Compound & Case & Theory & Remark & Result \\
\hline
Ni at the Σ7 (321)[-111] symmetric tilt grain boundary in bcc W & one solute atom per 0.94 nm² & r2SCAN & not checked against measurements & free surface segregation energy E_seg (bulk W substitutional reference, most stable site on either fracture surface, exothermic negative) -1.65 eV \\
Si at the coincidence interface of W(001) with TiN(001) & one solute atom per 0.80 nm², matched at 8:9 surface cells, rotated by 45°, TiN strained by -0.2% and -0.2% & r2SCAN & not checked against measurements; an idealized interface, with no sites tried inside the TiN & free-surface segregation energy, solute on the TiN fracture surface, referenced to a substitutional site in bulk tungsten (negative if bound) 0.33 eV \\